We ran DFT (r2SCAN) on hexagonal ZrNiAl (#189) and found that its volume is 15.8 Å³/atom.

When CsICl (I4/mmm) is calculated with hybrid DFT (HSE06), the theoretical band gap is 3.10 eV.

When cubic Ti3WRu4 (#229) is calculated with DFT (r2SCAN), the volume is 14.5 Å³/atom.

When trigonal CaPaPt2P2 (#164) is calculated with DFT (PBEsol), the net magnetic moment is 0.00 μB/atom.